At the TPSS level, 1T-platinum diselenide (P-3m1) (under 1 GPa) shows a N(E) within ~0.2 eV of E_F of 0.234 states/eV per atom.
At the DFT (r2SCAN) level, InSbS4 (Cmmm) (on the lattice of InSbSe4) (remark: doubtful) shows a N(E) within ~0.2 eV of E_F of 0.389 states/eV per atom.
At the GFN1-xTB (tight binding) level, SnSi4CGe4 (Cm) (+1.6% biaxial strain in the (001) plane, other dimensions held) shows a N(E) within ~0.2 eV of E_F of 0.082 states/eV per atom.
According to DFT-PBEsol, tetrataenite (FeNi) (-1% [110] uniaxial strain) has a N(E) within ~0.2 eV of E_F of 0.628 states/eV per atom, a ⟨v_F⟩ of 4.534 10⁵ m/s, a spin polarization near E_F of -26.15 %, a maximum spin magnetic moment on a single atom of 2.517 Bohr magnetons, an elastic strain energy of 0.419 meV atom⁻¹ and a uniaxial stress (tension positive) of -1.302 GPa. Measurements on unstrained Fe0.5Ni0.5 (alloy, Fm-3m) find an ordered moment of 2.54 μB (single crystal, for Fe, 300 K, disordered, neutron scattering).
At the PW91 level, Fe3Co2Ni (P4/mmm) (+3% [001] uniaxial strain) (remark: doubtful: the average over energy may be far from the value at the Fermi level itself, and can even change the other way) shows a N(E) within ~0.2 eV of E_F of 1.042 states/eV per atom and a spin polarization near E_F of -72.91 %.
At the rev-vdW-DF2 level, InBNAs (P3m1) (at 2 GPa) shows a N(E) within ~0.2 eV of E_F of 0.388 states/eV per atom.
At the DFT-PBE level, InSn (P63/mmc) shows a N(E) within ~0.2 eV of E_F of 0.522 states/eV per atom and a ⟨v_F⟩ of 10.05 10⁵ m/s.
According to DFT (LDA), bcc iron has a N(E) within ~0.2 eV of E_F of 1.043 states/eV per atom, a ⟨v_F⟩ of 4.201 10⁵ m/s, a spin polarization near E_F of 30.14 % and a maximum spin magnetic moment on a single atom of 1.920 Bohr magnetons. In the lab, Fe (Im-3m) shows an ordered moment of 2.2 μB (bcc, for Fe, 0 K, neutron diffraction).